At the DFT-PBE level, GaAlN2 (P3m1) shows a formation energy of -0.9 eV per atom.